rev-vdW-DF2 gives Al–H bond cleavage in AlH(N(CH3)2)* to form Al(N(CH3)2)* and H* on Mo(110) (remark: this method puts whole depositions too far uphill; a bond is so stretched that an adsorbate may be little more than its pieces) an energy change of the surface reaction, each species adsorbed on its own of -0.24 eV. r²SCAN+rVV10 gives the reaction MoCl5 → MoCl4* + Cl* at a full inhibitor layer of aniline (bound by aniline → C6H6N* + ½ H2; 1.9 per nm²) on bare Ru(0001) (1.57 nm² cell) (remark: not checked against measurements; other bonds change too; the inhibitors move aside, over an unknown barrier) a reaction energy to the adsorbed products, relative to the separated reactants of -5.13 eV. HSE06-D3(BJ)//r²SCAN+rVV10 predicts that the reaction PH2* → PH* + H* (decomposition of an adsorbed fragment; the group's H moves to a surface C atom that is two bonds from its site) at two neighbouring atoms of a step's edge (C-PH2 and bare C) on otherwise H-covered 4H-SiC(0001) with bilayer steps (2.62 nm² cell) (remark: not checked against measurements) has a reaction energy of -1.09 eV. rev-vdW-DF2 predicts that the CH2CHCHCO* + O* → CHCHCHCO* + OH* step on the (211) surface of Rh (remark: not checked against measurements) has an energy change of the surface reaction, each species adsorbed on its own of -0.22 eV. r²SCAN+rVV10 gives the reaction HfCl4 → HfCl3* + Cl* (opening one of the surface's Si-O bonds) on SiO2(101) (α-cristobalite, 4.9 surface Cl/nm²) (A = 1.63 nm² per cell) (remark: not checked against measurements) a reaction energy to the adsorbed products, relative to the separated reactants of 1.55 eV. optB88-vdW//r²SCAN+rVV10 gives the reaction BuSH → SBu* + H* (by S-H scission, on the surface's metal atoms; BuSH = butanethiol) on W(110)-(2×1)-O (0.5 ML, threefold hollow sites) (A = 1.13 nm² per cell) (remark: not checked against measurements) an annealed-surface reaction energy, separated reactants to adsorbed products of -2.34 eV. optB88-vdW//rev-vdW-DF2 predicts that IrH(PF3)2* dissociation to Ir(PF3)2* + H* at the (111) surface of iridium (remark: this method puts whole depositions too far uphill) has an energy change of the surface reaction, each species adsorbed on its own of 0.00 eV. r²SCAN+rVV10//rev-vdW-DF2 gives bond cleavage in adsorbed SiF3I yielding SiF3* + I* on the Mo/Si termination of tetragonal MoSi2(110) (remark: not checked against measurements) an energy change of the surface reaction, each species adsorbed on its own of -1.39 eV.